compound, case, method, remark, lower limit of log10 of the uptake rate on H-covered Ru over that on SiOCH (150 °C), upper limit of log10 of the uptake rate on H-covered Ru over that on SiOCH (150 °C)
"Ru(0001), with a full layer of H in fcc hollows versus methylated amorphous SiO2 (a model of SiOCH), with 2.8 Si-CH3 and 1.4 OH per nm²", "initial uptake of bis(ethylcyclopentadienyl)ruthenium with no inhibitor, precursor pressure of 10 Pa", transition-state theory on r²SCAN+rVV10 (no better than guessing on published processes), "this method missed its lab check on sticking probabilities; first steps on ideal surfaces, not a film's selectivity; one patch of a glass that a learned potential made; the limits are for a further step that takes 1 s or no time; the slab may have a lower form; this approach missed its lab check on selectivity; uptake on H-covered Ru may be too high; uptake on SiOCH may be too high", 5.6, 9.5